4H-SiC (P63mc), Mg on Si's site next to O on C's site, 4H polytype, charge -1, spin 1/2, on the hexagonal site of C and the quasi-cubic site of Si, about Cs symmetry, nucleus: Si with 4 C at 1.88 to 1.90 Å, 2.72 Å from the atom with the most spin, mean of 2 alike / DFT-HSE06 (remark: the isotropic part lacks core polarization) / smallest-magnitude principal value of the ²⁹Si hyperfine tensor: -30.6 MHz / ²⁹Si hyperfine parameter A_2 (principal values ordered by magnitude): -31.1 MHz / ²⁹Si HF tensor principal value A_ii (largest in magnitude): -34.8 MHz
Si-I, substitutional bismuth dopant, charge 0, spin 1/2, about Td symmetry, nucleus: Si with 4 Si at 2.36 Å, 5.91 Å from the atom with the most spin, mean of 24 alike / DFT-HSE06 (remark: the cell is far too small for this state; rough, as it's sensitive to the k-mesh; the isotropic part lacks core polarization) / smallest-magnitude principal value of the ²⁹Si hyperfine tensor: -6.53 MHz / ²⁹Si hyperfine parameter A_2 (principal values ordered by magnitude): -6.79 MHz / ²⁹Si HF tensor principal value A_ii (largest in magnitude): -7.06 MHz